Calculated properties

## amorphous SiO₂ with 4.1 OH groups per square nanometer, reaction O-H* + HfCl4 → O-HfCl3* + HCl (first ligand exchange), 1.45 nm² cell
r2SCAN+rVV10 results
remark: one patch of a glass that a learned potential made; the reference surface relaxed to a lower form
Hf–O distance for the bond formed in the reaction, in the product: 2.21 Å

## clean (0001) facet of α-phase Al₂O₃, reaction HfCl4 → HfCl3* + Cl* (dissociative adsorption), 1.37 nm² cell
r2SCAN+rVV10 results
Hf–O distance for the bond formed in the reaction, in the product: 1.98 Å
Cl–Al distance for the bond formed in the reaction, in the product: 2.13 Å

## hydroxylated monoclinic HfO2(001), with 7.6 bridging OH per nm², reaction O-Hf(NEtMe)3* + H2O → O-Hf(NEtMe)2(OH)* + HNEtMe (co-reactant's ligand exchange; following O-H* + Hf(NEtMe)4 → O-Hf(NEtMe)3* + HNEtMe; the grafted Hf is bonded to two O and one OH of the surface), 1.06 nm² cell
r2SCAN+rVV10 results
Hf–O distance for the bond formed in the reaction, in the product: 1.95 Å

## amorphous TiO₂ surface bearing 4.1 OH groups per nm², reaction HfCp(NMe2)3 → Hf(C5H5)(NMe2)2* + NMe2* (HfCp(NMe2)3 = (cyclopentadienyl)tris(dimethylamido)hafnium), 1.46 nm² cell
r2SCAN+rVV10 results
remark: one patch of a glass that a learned potential made
Hf-O distance of the bond formed in the reaction, in the product geometry: 2.07 Å
N-Ti distance of the bond formed in the reaction, in the product geometry: 1.91 Å

## amorphous WO3 with 4.1 OH per nm² (a model of tungsten's native oxide), reaction O-H* + Hf(MeCp)2Me2 → O-Hf(MeCp)2Me* + CH4 (Hf(MeCp)2Me2 = dimethylbis(methylcyclopentadienyl)hafnium), 1.46 nm² cell
r2SCAN+rVV10 results
remark: one patch of a glass that a learned potential made
Hf-O distance of the bond formed in the reaction, in the product geometry: 2.08 Å

## amorphous Ta₂O₅ with 4.7 OH groups per square nanometer, reaction O-Hf(NEtMe)3* + H2O → O-Hf(NEtMe)2(OH)* + HNEtMe (co-reactant's ligand exchange; following O-H* + Hf(NEtMe)4 → O-Hf(NEtMe)3* + HNEtMe; the grafted Hf is bonded to one O and one OH of the surface), 1.27 nm² cell
r2SCAN+rVV10 results
remark: one patch of a glass that a learned potential made
Hf–O distance for the bond formed in the reaction, in the product: 1.97 Å

## native copper oxide modeled as Cu₂O(100) with 5.6 bridging OH nm⁻², reaction O-H* + Hf(NO3)4 → O-Hf(NO3)3* + HNO3, 1.43 nm² cell
r2SCAN+rVV10 results
Hf-O distance of the bond formed in the reaction, in the product geometry: 1.88 Å